cubic ordered Sr₀.₅Ca₀.₅NbO₃ (Fm-3m) by MACE-MPA-0 (machine-learned potential) -> polycrystalline P-wave velocity 7.374 km s⁻¹, S-wave velocity of the polycrystalline material 3.744 km s⁻¹, ΘD (elastic) 526.4 K
NaCrWS4 (P2/m) by MACE-MPA-0 (machine-learned potential) -> compression modulus 45 GPa